Computed values

hexagonal RuCrCN in No. 186, at 5 GPa; r²SCAN; a-axis lattice constant 2.784 angstrom; lattice constant c 10.75 angstrom; calculated density 8.243 g/cm^3; avg. NN distance rNN 1.988 angstrom; shortest center-to-vertex distance in the C coordination polyhedron 2.050 angstrom; longest C bond length in the first coordination shell 2.122 angstrom
α-Si₃N₄, biaxial ε∥ = +0.8%, (0001) plane; LDA; a-axis lattice constant 7.800 angstrom; lattice constant c 5.582 angstrom; calculated density 3.168 g/cm^3; avg. NN distance rNN 1.729 angstrom; shortest center-to-vertex distance in the Si coordination polyhedron 1.722 angstrom; longest Si bond length in the first coordination shell 1.749 angstrom [expt.: unstrained Si3N4 (α, P31c): a = 7.759, c = 5.613 Å, density = 3.2 g/cm³ (ceramic, hot pressed)]
monoclinic WMo₃S₄Se₄ in No. 6; PBE+D3(BJ); a-axis lattice constant 5.558 angstrom; length of lattice vector b 3.213 angstrom; lattice constant c 12.50 angstrom; calculated density 6.816 g/cm^3; avg. NN distance rNN 2.442 angstrom; lattice angle β of the conventional cell 90.89 degrees
hexagonal ScMg₂Se₃F in No. 187, biaxial ε∥ = +3%, (0001) plane; PBEsol; a-axis lattice constant 3.902 angstrom; lattice constant c 10.01 angstrom; calculated density 4.399 g/cm^3; avg. NN distance rNN 2.595 angstrom; shortest center-to-vertex distance in the Sc coordination polyhedron 2.253 angstrom; longest Sc bond length in the first coordination shell 2.253 angstrom
monoclinic Co₄B₃ in No. 15, at 7.5 GPa; PBEsol; a-axis lattice constant 6.204 angstrom; length of lattice vector b 4.807 angstrom; lattice constant c 7.487 angstrom; calculated density 8.120 g/cm^3; avg. NN distance rNN 1.929 angstrom; shortest center-to-vertex distance in the Co coordination polyhedron 1.960 angstrom
orthorhombic ScB₂N₃ in No. 63, at 4 GPa; rev-vdW-DF2; a-axis lattice constant 2.692 angstrom; length of lattice vector b 15.74 angstrom; lattice constant c 5.146 angstrom; calculated density 3.308 g/cm^3; avg. NN distance rNN 1.537 angstrom
orthorhombic Ni₂GeSi in No. 25; PBEsol; a-axis lattice constant 3.161 angstrom; length of lattice vector b 3.213 angstrom; lattice constant c 4.754 angstrom; calculated density 7.502 g/cm^3; avg. NN distance rNN 2.342 angstrom
wurtzite ZnS in No. 186, biaxial ε∥ = +2.4%, (0001) plane; PBE; a-axis lattice constant 3.939 angstrom; lattice constant c 6.224 angstrom; calculated density 3.870 g/cm^3; avg. NN distance rNN 2.369 angstrom; shortest center-to-vertex distance in the Zn coordination polyhedron 2.369 angstrom; longest Zn bond length in the first coordination shell 2.392 angstrom [expt.: unstrained ZnS (wurtzite 2H, P63mc): density = 4.089 g/cm³ (X-ray density); unstrained ZnS (wurtzite, P63mc): a = 3.81, c = 6.23 Å]
tetragonal Pb₂SeTe in No. 123, at 1.5 GPa; r²SCAN; a-axis lattice constant 4.459 angstrom; lattice constant c 6.307 angstrom; calculated density 8.223 g/cm^3; avg. NN distance rNN 3.153 angstrom; mean bond length between the Pb site and its 6 nearest neighbours 3.153 angstrom
orthorhombic MgCdF₄ in No. 65; PBEsol; a-axis lattice constant 6.955 angstrom; length of lattice vector b 6.962 angstrom; lattice constant c 3.241 angstrom; calculated density 4.501 g/cm^3; avg. NN distance rNN 2.039 angstrom; shortest center-to-vertex distance in the Mg coordination polyhedron 1.975 angstrom
trigonal AgAuBr₂ in No. 156; PBE+D3(BJ); a-axis lattice constant 4.212 angstrom; lattice constant c 13.75 angstrom; calculated density 7.307 g/cm^3; avg. NN distance rNN 2.755 angstrom; shortest center-to-vertex distance in the Au coordination polyhedron 2.795 angstrom; longest Au bond length in the first coordination shell 2.821 angstrom
Nb4VN5 in P-6m2, +2% biaxial strain in the (0001) plane; PBEsol; a-axis lattice constant 2.957 angstrom; lattice constant c 13.95 angstrom; calculated density 7.742 g/cm^3; avg. NN distance rNN 2.195 angstrom; shortest center-to-vertex distance in the Nb coordination polyhedron 2.216 angstrom; longest Nb bond length in the first coordination shell 2.228 angstrom
monoclinic GeSi₂O₆ in No. 5, +1.5% uniaxial deformation along [010]; PBE; a-axis lattice constant 8.791 angstrom; length of lattice vector b 5.079 angstrom; lattice constant c 5.564 angstrom; calculated density 3.005 g/cm^3; avg. NN distance rNN 1.645 angstrom; shortest center-to-vertex distance in the O coordination polyhedron 1.628 angstrom
GaAlN2 in Cm, -2.4% biaxial strain in the (100) plane; PBE; a-axis lattice constant 11.70 angstrom; length of lattice vector b 3.098 angstrom; lattice constant c 5.359 angstrom; calculated density 4.798 g/cm^3; avg. NN distance rNN 1.891 angstrom; shortest center-to-vertex distance in the N coordination polyhedron 1.870 angstrom
YNbO4 in P21; PBEsol; a-axis lattice constant 5.158 angstrom; length of lattice vector b 5.177 angstrom; lattice constant c 5.333 angstrom; calculated density 5.789 g/cm^3; avg. NN distance rNN 2.016 angstrom; lattice angle β of the conventional cell 98.01 degrees [expt.: YNbO4 (β-fergusonite, C2/c): density = 5.57 g/cm³ (calculated from cell)]
tetragonal BaSrHf₂O₆ in No. 123, biaxial ε∥ = -1%, (001) plane; PBE; a-axis lattice constant 4.143 angstrom; lattice constant c 8.409 angstrom; calculated density 7.800 g/cm^3; avg. NN distance rNN 2.248 angstrom; shortest center-to-vertex distance in the O coordination polyhedron 2.072 angstrom; longest O bond length in the first coordination shell 2.130 angstrom